According to r²SCAN+rVV10, NH₂ adsorbate on a clean bixbyite In₂O₃(111) slab (coverage 0.56 per nm², intact) (remark: a self-trapped state could be lower; the gap nearly closes, so it's sensitive to the cell and method; a bond of the surface opens) has a total Bader charge summed over the adsorbate atoms, net of nuclear charge of 0.20 e, an adsorption-induced change in vacuum level, ΔE_vac of -0.69 eV and a size of the Hirshfeld-partitioned spin moment on the adsorbed species of 0.00 μB.